Computed values

DFT (r2SCAN) run on a-InGaO (In:Ga = 1:1), In atom (bonded to 5 O and 1 H; to 6 O without the defect; 2.22 Å from the defect) at an O vacancy holding two H (charge +2; as one H on metal and a hydroxyl; the missing O was bonded to 2 In and 1 Ga; nearest metals Ga at 1.8 Å, In at 2.3 Å, In at 2.9 Å, In at 3.7 Å and Ga at 3.7 Å) (remark: such values missed their lab check, which had only other elements; a learned potential made the glass) finished: C_Q(¹¹⁵In) = -297 MHz, quadrupolar asymmetry = 0.72
r²SCAN on r²SCAN+rVV10 geometries run on bare, unpassivated (100) MgO, C atom (bonded to 3 H and C; one of 6 alike) of intact adsorbed SiH2(NHtBu)2, coverage 0.71 per nm² finished: ground-state partial charge on C from Bader analysis = 0.05 e, Bader charge of C with the core hole (hole charge included) = -1.08 e, increase in the adsorbate's Bader electron population with the core hole (an overestimate of the charge transfer) = 0.10, range (max − min) of C 1s shifts over like atoms in the initial-state approximation = 0.18 eV
r²SCAN+rVV10 run on (110) surface of CuCl, reaction Cu* + Cl* + NH3(g) → Cu vacancy + CuCl(NH3)(g) at a top Cu atom (originally bonded to 3 Cl), 1.60 nm² cell (remark: not checked against measurements; the whole slab distorted, so it may not be the real surface) finished: overall ΔE per removed atom = 0.95 eV
RPBE//r²SCAN+rVV10 run on hydroxylated α-Al2O3(0001), with 15.3 bridging OH per nm², reaction O-H* + ZrI4 → O-ZrI3* + HI (first ligand exchange), 1.37 nm² cell (remark: r2SCAN+rVV10 missed its lab check on barriers; a higher saddle may lie on the way; a lower path may exist) finished: transition-state energy above the adsorbed reactants = 1.60 eV, ΔE_TS (vs. separated reactants) = 1.09 eV, reverse activation energy relative to the adsorbed products = 1.09 eV
RPBE//r²SCAN+rVV10 run on bare InP(110) following chlorine adsorption, 10.9 × 10¹⁴ cm⁻² Cl added, reaction Cl(g) → Cl(surface), 1.47 nm² cell (remark: r2SCAN+rVV10 missed its lab check on metals; a rebuilt layer, which a real surface needn't reach) finished: mean ΔE_rxn from zero up to this coverage = -2.59 eV
DFT (PBEsol) run on one Pt adatom at the triangular-microfaceted B step of the Pd(111) surface (remark: the adatom is metastable, as it's lower once it enters or rearranges the surface; the program warned about an electronic state) finished: d(Pd)_min at the bottom of the step = 2.55 Å, Bader charge at the step's foot = -0.17 e, Hirshfeld local magnetic moment magnitude at the bottom of the step = 0.00 μB
r²SCAN on HSE06 geometries run on GaN, nearest-neighbor Ge_Ga–F_i pair, charge +1, spin 1/2, about C1 symmetry, nucleus: N with 3 Ga at 1.89 to 1.95 Å and 1 F at 2.15 Å, with the most spin (remark: this charge is never the stable one; in a test radical the isotropic part was over 25% off the all-electron value) finished: ¹⁴N isotropic hyperfine coupling constant = 58.1 MHz, dipolar hyperfine coupling T of ¹⁴N (A∥ = A_iso + 2T) = 38.8 MHz
ωB97M-V/SMD//B3LYP-D4 run on the second transition state in the aqueous cleavage of the Si-N bond of Si(NHSiH3)2(NH2)-NH2 (a cluster model of silicon nitride) by H2F3⁻, 3 further explicit waters, etchant at 1 mol/L, associative path; at this point: Si-N breaks finished: IAO charge on the central Si atom = 1.85 e, IAO-derived partial atomic charge on the N being displaced = -0.88 e
r²SCAN molecular dynamics run on silicon (100) (clean p(2×2) asymmetric-dimer starting surface, HBr uptake 6.8 nm⁻²), recoil ejection of SiHBr2 from the surface, kick along the outward normal to the group SiHBr2 as a whole, which has 1 Si-Si bond to the surface and whose Si lies 1.29 Å below the highest atom, 1.18 nm² cell at 0 K, one trajectory after a recoil of 3.642 eV finished: atomic-sphere magnetic moment of the SiHBr2 group at t = 27.19 fs = 0.00 μB, atomic-sphere magnetic moment of the SiHBr2 group at t = 57.99 fs = 0.00 μB, atomic-sphere magnetic moment of the SiHBr2 group at t = 95.39 fs = 0.00 μB, atomic-sphere magnetic moment of the SiHBr2 group at t = 148.19 fs = 0.00 μB, atomic-sphere magnetic moment of the SiHBr2 group at t = 297.79 fs = 0.49 μB
DFT-LDA run on polar orthorhombic Hf0.5Zr0.5O2 (space group Pca2_1) with 6.25% of the cations replaced by Sr and 12.5% by Ta, stress-free, one quasi-random Hf13Zr13Ta4Sr2O64 cell, single domain, axis 1 the long one and 3 along the polarization as counted from fluorite (remark: not checked against measurements) finished: piezoelectric tensor component e33 = -1.22 C/m², piezoelectric tensor component e31 = -1.30 C/m², piezoelectric tensor component e32 = -1.74 C/m², piezoelectric tensor component e15 = -0.03 C/m², piezoelectric tensor component e24 = 0.99 C/m²
DFT (r2SCAN) run on Ta2AlC (#194), Al-site vanadium finished: atomic magnetic moment of vanadium = 1.30 μB, trace of the relaxation volume tensor = 1.3 Å^3, nearest V–Ta separation = 2.86 Å, nearest V–Al separation = 3.01 Å
r²SCAN+rVV10 run on iPrOH adsorbed on a free monolayer of WS2, coverage 0.72 per nm², intact (remark: not checked against measurements) finished: E_ad (negative values indicate attraction to the surface) = -0.33 eV
hybrid DFT (HSE06) run on rutile (TiO2), point defect Tc_Ti, charge +2, spin 1/2, about C2 symmetry, nucleus: Ti with 6 O at 1.87 to 2.04 Å, 3.04 Å from the atom with the most spin, mean of 2 alike (remark: not checked against measurements) finished: e²qQ/h of ⁴⁷Ti = -16.8 MHz, η_EFG = 0.31
rev-vdW-DF2 run on clean β-Ga2O3 (010) surface, ordered monolayer of the carboxylic acid C9H18O2 (R-COOH → RCOO* + H*, R = octyl, H* on a surface anion), 1.46 molecules per nm², 1 per cell finished: number of tail bonds in the gauche conformation = 0 per cell, mean molecule–substrate bond count = 2 per molecule, average adsorbate–substrate bond length d(O–Ga) = 1.94 Å
PBEsol on rescaled r²SCAN geometries run on Ru (#194), Mo_Ru-H_i pair, 96-site supercell (remark: not checked against measurements) finished: E_bind for the most energetically favourable geometry found (positive if bound) = 0.044 eV
PBEsol+SOC + Landauer transport run on N at the Σ3 CSL twist boundary on the (110) plane of bcc W, interstitial, 4.69 solute atoms per nm² (remark: the same calculation in r2SCAN missed its lab check on pure metals' clean boundaries; the functionals differ widely on the added resistance; may not be converged) finished: solute-induced increase in specific grain boundary resistance = 0.020 fΩ m², ASR (area-specific resistance) = 1.66 fΩ m², mean probability of electron backscattering at the interface = 55.5 %, ballistic Landauer conductance per unit area = 0.3339 ×10¹⁵ S/m²